First-principles data

Calculations on the reaction GaI2* + F* → GaFI2(g) at the added Ga atom (originally bonded to 6 F) on GaF3(01-12) with one added GaF3 unit (2.01 nm² cell) with RPBE//r2SCAN+rVV10 (remark: not checked against measurements) yield a desorption energy of the volatile etch product of 0.54 eV. With harmonic transition-state theory on RPBE//rev-vdW-DF2, we obtain for the reaction SiH3CH3* → SiH2CH3* + H* on Ni/Si-terminated NiSi(111) precovered with 1.9 (EtCp) per nm² (1.54 nm² cell) (remark: any barrier to entering the layer is left out; no saddle was found on the path) a log10 of the unblocked reaction probability per gas-surface encounter at 300 °C (no blocking by the layer) of -6.6.